First-principles data

| Crystal | Symmetry | System | Method | Result |
|---|---|---|---|---|
| Pb2SnMgTe4 | R-3m | - | PBEsol | harmonic average of the effective mass of holes over crystal directions 0.120 m_e |
| As3B3In2Sb2 | Imm2 | - | r²SCAN | electronic DOS in a window of about ±0.2 eV centered on the Fermi energy 0.406 states/eV per atom |
| C4H4O2 | P21 | at 1.5 GPa | SOGGA11 | calculated E_gap 3.7 eV |
| Ag9Al5Zn | R3 | - | HSE06 | mean atomic volume 18 Å^3/atom |